CsF$_4$Mo [P4/mmm]
functional: r²SCAN+U
ρ$_{calc}$: 4.37 g/cm³

BaK$_2$O$_2$ [P$\bar{3}$m1]
functional: r2SCAN meta-GGA
ρ$_{calc}$: 3.87 g/cm³
energy above the convex hull of competing phases: 40 meV atom⁻¹
E$_{coh}$ per atom: 3.65 eV/atom

Cs3AuO [P63/mmc]
functional: r²SCAN+rVV10
ρ$_{calc}$: 5.71 g/cm³
energy above the convex hull of competing phases: -16 meV atom⁻¹
E$_{coh}$ per atom: 2.67 eV/atom

MoO$_6$Sr$_2$Zn [P2$_1$/c]
functional: r²SCAN+U
ρ$_{calc}$: 5.78 g/cm³
energy above the convex hull of competing phases: -1 meV atom⁻¹

strontium dihydroxide [Pnma]
functional: DFT (PBE)
ρ$_{calc}$: 3.33 g/cm³
energy above the convex hull of competing phases: -41 meV atom⁻¹
E$_{coh}$ per atom: 4.32 eV/atom

barium metasilicate [Pnma]
functional: r2SCAN meta-GGA
ρ$_{calc}$: 4.41 g/cm³
E$_{coh}$ per atom: 6.27 eV/atom
expt.: BaSiO3 (orthorhombic, P212121): density 4.399 g/cm³ (298 K)

tetragonal CrF$_3$Rb perovskite
functional: r²SCAN+U+rVV10
ρ$_{calc}$: 4.30 g/cm³

Co$_3$Fe$_2$O$_8$Ti [R$\bar{3}$m]
functional: r2SCAN meta-GGA
ρ$_{calc}$: 5.29 g/cm³
energy above the convex hull of competing phases: 0 meV atom⁻¹
E$_{coh}$ per atom: 5.46 eV/atom

CoBeB [Pnma]
functional: r2SCAN meta-GGA
ρ$_{calc}$: 5.36 g/cm³
E$_{coh}$ per atom: 5.00 eV/atom
electronic DOS g(E$_F$): 0.168 per eV per atom

Pd$_5$PtSn$_3$ [P6$_3$/mcm]
functional: r2SCAN meta-GGA
ρ$_{calc}$: 11.93 g/cm³
energy above the convex hull of competing phases: 66 meV atom⁻¹
E$_{coh}$ per atom: 4.46 eV/atom
electronic DOS g(E$_F$): 0.37 per eV per atom

Rb3CuSnO5 [P21/m]
functional: r²SCAN+rVV10
ρ$_{calc}$: 4.57 g/cm³
E$_{coh}$ per atom: 3.97 eV/atom

vacancy-ordered double perovskite cesium hexaiodohafnate
functional: DFT (PBE)
ρ$_{calc}$: 4.63 g/cm³
energy above the convex hull of competing phases: -49 meV atom⁻¹
E$_{coh}$ per atom: 3.02 eV/atom

ScAl [Fd-3m]
functional: DFT (PBE)
ρ$_{calc}$: 3.05 g/cm³
energy above the convex hull of competing phases: 389 meV atom⁻¹
E$_{coh}$ per atom: 3.84 eV/atom
electronic DOS g(E$_F$): 1.25 per eV per atom

AgP$_2$RbSi [Cccm]
functional: r2SCAN meta-GGA
ρ$_{calc}$: 3.62 g/cm³
energy above the convex hull of competing phases: 8 meV atom⁻¹
E$_{coh}$ per atom: 3.40 eV/atom

Li2FeF4 [C2/m]
functional: r²SCAN+U
ρ$_{calc}$: 3.24 g/cm³

MgPd$_2$ [Immm]
functional: r2SCAN meta-GGA
ρ$_{calc}$: 8.48 g/cm³
E$_{coh}$ per atom: 3.82 eV/atom
electronic DOS g(E$_F$): 0.33 per eV per atom